Simulation summary

Ti guest atoms at the symmetric (10-12)[1-210] tilt boundary of hcp Ru (boundary loaded with 1.46 solute atoms per nm²) was studied in r²SCAN (remark: this method missed its lab check), where its segregation energy from its most stable site in bulk Ru (negative if bound) (most stable site) equals -0.38 eV.